GGA-PBEsol gives a substitutional Ga impurity at the Si site (site 1 of 8) in GeSi8C [R3m] (1 in 32) a density of states within about 0.4 eV of the Fermi level of 0.114 states/eV per atom. DFT-LDA predicts that Co3Pd2Ni3 [P3m1] has a density of states within about 0.4 eV of the Fermi level of 1.215 states/eV per atom, a spin polarisation near the Fermi level of -66.34 % and a largest spin moment on one atom of 1.783 μB. HSE predicts that a substitutional Al impurity at the Ga site in Sc2ZnGa [P4/mmm] (1 in 8) has a density of states within about 0.4 eV of the Fermi level of 0.456 states/eV per atom. r²SCAN+rVV10 gives Hf3Sn2Se5Te5 [P1] a density of states within about 0.4 eV of the Fermi level of 0.167 states/eV per atom. r²SCAN+rVV10 gives a substitutional Sn impurity at the Sb site in CoNi2Sb [P4/mmm] (12.5% Sn) a density of states within about 0.4 eV of the Fermi level of 0.843 states/eV per atom. r²SCAN gives Cu2SeTe [I-42d] a density of states within about 0.4 eV of the Fermi level of 0.703 states/eV per atom. AM05 gives Hf3Ru2Ir [P4/mmm] a density of states within about 0.4 eV of the Fermi level of 0.572 states/eV per atom. HSE predicts that a substitutional Ge impurity at the Si site in Mg2Pd3Si [R-3m] (1 in 4) has a density of states within about 0.4 eV of the Fermi level of 0.192 states/eV per atom. rev-vdW-DF2 predicts that a neutral W-on-Mo antisite defect (site 2 of 2) in TaWMo2S8 [Pm] (24-atom cell) has a density of states within about 0.4 eV of the Fermi level of 0.243 states/eV per atom. SG4 gives Si substituting for As (5-fold site) in La2Pd4GeAs3 [C222] (1 in 9) a density of states within about 0.4 eV of the Fermi level of 0.447 states/eV per atom. rev-vdW-DF2 predicts that ScTaS4 [P2/m] has a density of states within about 0.4 eV of the Fermi level of 0.115 states/eV per atom. vdW-DF3-opt2 gives Nb2Ni [P4/nmm] a density of states within about 0.4 eV of the Fermi level of 0.910 states/eV per atom. GGA-PBEsol predicts that a substitutional Se impurity at the Ni site in nickel aluminate (NiAl2O4) [I41/amd] (1 in 4) has a density of states within about 0.4 eV of the Fermi level of 0.284 states/eV per atom, a spin polarisation near the Fermi level of -68.89 %, a net spin moment of the cell of 5.792 μB and a largest spin moment on one atom of 1.521 μB. GGA-PBEsol predicts that a neutral Si-on-Pt antisite (5-fold site) in La2VPt3Si4 [P-4m2] (30-atom cell) has a density of states within about 0.4 eV of the Fermi level of 0.509 states/eV per atom, a spin polarisation near the Fermi level of 24.97 %, a net spin moment of the cell of 4.197 μB and a largest spin moment on one atom of 1.300 μB. GGA-PBEsol predicts that a substitutional As impurity at the Si site (8-fold site) in Sr3Si5 [P31m] (1 in 15) has a density of states within about 0.4 eV of the Fermi level of 0.343 states/eV per atom. r²SCAN predicts that Cd substituting for Ag in AgInSn2 [P4/mmm] (1 in 9) (remark: doubtful) has a density of states within about 0.4 eV of the Fermi level of 0.376 states/eV per atom.